Simulation summary

r2SCAN+U+rVV10 run on (001)-oriented Cu1 O3 Si1 surface (space group Pmma, No. 51) finished: IP = 7.1 eV
DFT (r2SCAN) run on (100)-oriented Ag1 F4 Pd1 surface (space group C2/m, No. 12) finished: IP = 6.9 eV
r2SCAN+rVV10 run on MgHgSe2 (space group Pmn21), (010) surface finished: IP = 6.0 eV
r2SCAN+rVV10 run on (10-10)-oriented wurtzite BP surface finished: IP = 5.1 eV
DFT (r2SCAN) run on (001)-oriented Mg1 O5 Te2 surface (space group Pbcn, No. 60) finished: IP = 5.3 eV
r2SCAN+rVV10 run on (0001)-oriented F1 N1 Zr1 surface (space group R-3m, No. 166) finished: IP = 6.2 eV
DFT (r2SCAN) run on Mg2In2N3 (space group P-3m1), (0001) surface finished: IP = 3.3 eV
r2SCAN+rVV10 run on (001)-oriented Cl6 Mg2 Ru1 surface (space group C2/m, No. 12) finished: IP = 5.8 eV
r2SCAN+rVV10 run on (010)-oriented I7 Nb3 surface (space group Cmce, No. 64) finished: IP = 5.3 eV
r2SCAN+rVV10 run on (010)-oriented Se1 Si1 surface (space group Cmc2_1, No. 36) finished: IP = 5.2 eV
DFT (r2SCAN) run on (100)-oriented F1 La2 N1 Se1 surface (space group P2_1/m, No. 11) finished: IP = 4.4 eV
DFT (r2SCAN) run on (100)-oriented B5 O10 Tl1 Zn1 surface (space group Ibam, No. 72) finished: IP = 6.8 eV